4H-SiC (P63mc, #186), Bi_C center, 4H, hexagonal C site, charge state +1 by r2SCAN + T-matrix (remark: not checked against measurements; the defect's scattering is probably a little low; a weak resonance can come from the cell's size) → resonance frequency for phonon scattering 3.1 THz